DFT results

| Formula | Case | Theory | Remark | Quadrupole coupling C_Q of ⁷¹Ga [MHz] | Field-gradient asymmetry η |
|---|---|---|---|---|---|
| low-density amorphous InGaZnO4 (5.53 g/cm³) | Ga atom (bonded to 4 O; 2.64 Å from the defect) at interstitial H (charge -1; as H on metal; nearest metals Ga at 1.6 Å, In at 2.5 Å, In at 2.5 Å, Zn at 2.6 Å and Ga at 2.6 Å) | r2SCAN | such values missed their lab check; a learned potential made the glass; usually not the lowest form at this charge | 19.3 | 0.88 |